DFT results

Formula & System & Method & Remark & E_surf (mean of both faces, relative to the equally strained crystal) [J m-2] & E_rel (ref. bulk m-phase, P21/c, at zero strain) [meV per cation] & Energy relative to the most stable structure found for this film [meV per cation] & Absolute difference in E_vac between the top and bottom surfaces [eV] \\
\hline
freestanding (111)-oriented nonpolar Pbcn HfO2 thin film with a thickness of 5 cation layers & -3% biaxially strained bare slab, indexed to a 4.9 × 5.7 × 5.2 Å cell & r2SCAN+rVV10 & not checked against measurements; it may have no barrier to the lower form; only metastable & 1.61 & 639.9 & 68 & 0.74 \\